We ran r2SCAN meta-GGA on a dilute Ag solute in Ta2Mo2C3 (C2/m) and found that its enthalpy of solution of Ag substituting for Mo is 2.68 eV, its solution energy of Ag on the Mo site at saturation is 2.68 eV and its relaxation volume of Ag on the Mo site is 3.3 Å³.